Computed values

Within r²SCAN, chalcopyrite ZnSiP2 [I-42d] is found to have a mean atomic volume of 18.9 Å3/atom.

sillenite Bi$_{12}$SiO$_{20}$ was studied in r²SCAN, where its calculated direct band gap equals 3.22 eV and its calculated band gap in the presence of spin-orbit coupling equals 2.56 eV. As measured, it has a band gap of 3.2 eV (single crystal).

The (011) surface plane of Ba$_{4}$Si$_{2}$Te$_{5}$Se$_{3}$ [P1] (top layer Ba, then Te, from the bulk band edges) was studied in r2SCAN+rVV10, where its ionisation energy equals 4.14 eV.

Within r²SCAN, the (10$\bar{1}$) surface plane of PbTi$_{2}$O$_{6}$ [C2/m] (top layer O, then O and Ti) is found to have an E − E$_{VBM}$ of occupied surface states of 0.25 eV, a lowest empty surface level below the bottom of the conduction band of 0.28 eV and a mean in-plane tensile surface stress of 3.0 N/m.

The (110) surface plane of BaLa$_{5}$Te$_{8}$ [I$\bar{4}$] (top layer half a plane of Ba, then Te) was studied in r2SCAN+rVV10, where its mean surface excess energy per unit area equals 0.69 J/m2 and its mean direction-averaged surface stress (tensile positive) equals 0.3 N/m.

Within r²SCAN, a neutral Ba monovacancy in BaRh$_{2}$Ge$_{2}$ [I4/mmm] (Ba-rich growth conditions) is found to have a formation energy E$_{f}$ of 3.31 eV.

Within r2SCAN+rVV10, the (11$\bar{2}$0) surface plane of Zn$_{4}$TeSe$_{3}$ [R3m] (top layer Zn$_{4}$TeSe$_{3}$, then Zn$_{4}$TeSe$_{3}$) is found to have a surface energy per unit area of 0.46 J/m2.

Substitutional Cr on the Nb site in Sr$_{2}$InNbO$_{6}$ [P2$_{1}$/c] was studied in r2SCAN with HSE06 band edges (remark: further charges may be stable), where its (+1/0) charge transition level above the VBM equals 1.58 eV and its (+1/0) charge transition level below the CBM equals 3.69 eV.

Within PBE0, the complex formed by substitutional N on the O site and substitutional N on the O site in α-quartz SiO$_{2}$ (remark: the host may rearrange around N_O–N_O(0); N_O–N_O(0) may not be converged) is found to have a complex binding energy for (N$_{O}$-N$_{O}$)$^{×}$ from N$_{O}^{×}$ + N$_{O}^{×}$ (energy cost of separating the pair) of 1.14 eV.

Within HSE06, the (01$\bar{1}$2) surface plane of FeCrO$_{3}$ [R$\bar{3}$] (top layer 2 O, then Fe, from the bulk band edges) is found to have an ionisation energy of 6.45 eV.

Within r²SCAN, a randomly substituted solid solution of Ba$_{x}$Pb$_{1-x}$TiO$_{3}$ (x = 0.095) [P4mm] is found to have a formation enthalpy of -2.62 eV/atom.

Within HSE06, the H interstitial in CuIn$_{2}$PS$_{2}$ [I$\bar{4}$m2] is found to have a (+1/0) charge transition level above the VBM of 0.97 eV and a (+1/0) charge transition level below the CBM of 0.01 eV.

Within HSE06, antisite Si on the Mg sublattice in CaMg$_{3}$SiN$_{4}$ [I4$_{1}$/a] (on the 16f position with (x, y, z) = (0.03, 0.09, 0.56)) (remark: further charges may be stable) is found to have a (+2/+1) charge transition level above the VBM of 3.20 eV, a (+2/+1) charge transition level below the CBM of 0.50 eV, a (+1/0) charge transition level above the VBM of 3.46 eV and a (+1/0) charge transition level below the CBM of 0.24 eV.

Within r²SCAN, the complex formed by substitutional Sc on the Ga site and a N monovacancy in GaN is found to have a (+3/+2) charge transition level above the VBM of -0.37 eV, a (+2/+1) charge transition level above the VBM of -0.15 eV, a (+1/0) charge transition level above the VBM of 2.04 eV and a (0/-1) charge transition level above the VBM of 2.50 eV.

The (0001) surface of Zr5Al3C [P63/mcm] (ending in Zr3Al3 over Zr2C and, on the other side, ending in Zr2C over Zr3Al3) was studied in r²SCAN, where its mean surface excess energy per unit area equals 1.98 J/m2 and its mean direction-averaged surface stress (tensile positive) equals 0.2 N/m.

Within HSE06, a Zn monovacancy in Zn$_{2}$TaN$_{3}$ [Cmc2$_{1}$] is found to have a (-1/-2) charge transition level above the VBM of 1.14 eV and a (-1/-2) charge transition level below the CBM of 2.36 eV.